Calculations on CB electrons in MoO3 (molybdic anhydride) (space group Pc) with r2SCAN+SOC yield a thermoelectric power (TEP) at 600 K with doping of 1e+18 per cubic centimetre of -766 uV/K, a thermoelectric power (TEP) at 600 K with doping of 1e+19 per cubic centimetre of -567 uV/K, a thermoelectric power (TEP) at 600 K with doping of 1e+20 per cubic centimetre of -370 uV/K and a thermoelectric power (TEP) at 600 K with doping of 1e+21 per cubic centimetre of -184 uV/K.
With r2SCAN meta-GGA, we obtain for MoGe2 (molybdenum digermanide) (space group Pnma) a S11 at 0 K of 3.82 1/TPa, a S22 at 0 K of 3.90 1/TPa, a S33 at 0 K of 3.09 1/TPa, a S12 at 0 K of -1.00 1/TPa, a S13 at 0 K of -0.66 1/TPa and a S23 at 0 K of -0.77 1/TPa.
With r2SCAN meta-GGA, we obtain for Ta6Sr3Si4O26 (space group P-62m) a vibrational Helmholtz free energy at 50 K of 75 meV/atom, a vibrational Helmholtz free energy at 100 K of 73 meV/atom, a vibrational Helmholtz free energy at 200 K of 63 meV/atom, a vibrational Helmholtz free energy at 298 K of 45 meV/atom, a vibrational Helmholtz free energy at 600 K of -43 meV/atom and a vibrational Helmholtz free energy at 1000 K of -213 meV/atom.
With r2SCAN+rVV10, we obtain for Sr2CaSb2 (space group P-3m1) (remark: without LO-TO splitting) a top zone-centre optical mode of 147 cm^-1.
With r2SCAN meta-GGA, we obtain for Na6WP4 (space group P63mc) an average vibrational frequency of the sodium atoms of 154 cm^-1, an average vibrational frequency of the tungsten atoms of 150 cm^-1 and an average vibrational frequency of the phosphorus atoms of 242 cm^-1.
Calculations on SrPS4 (space group P-1) (T/K = 300) with r2SCAN+rVV10 yield a median vg (heat carriers, lowest-κ direction) of 1.8 km/s and a κ-weighted median phonon lifetime for transport along the least conductive direction of 6.9 ps.
With r2SCAN+SOC, we obtain for AuAgO2 (space group P21/c) (remark: The undoped crystal's own electrons and holes change the coefficient by 10 μV/K or more up to 10¹⁹ per cm³ at 900 K, and the second set's often at heavier doping and lower temperature too. Those values, of which some even have their sign reversed, hang on the gap, and on giving electrons and holes the same relaxation time. r2SCAN usually makes a gap too narrow. HSE06 gives these bands a gap of 1.85 eV) an intrinsic electrical conductivity divided by the relaxation time at 600 K of 0.0030 ×10¹⁸ per Ω m s and an intrinsic electrical conductivity divided by the relaxation time at 900 K of 0.084 ×10¹⁸ per Ω m s.
Calculations on C4H9NaO7 (space group P-1) with r2SCAN and r2SCAN+rVV10 yield a maximum polar-mode LO frequency ωLO of 3663 cm^-1.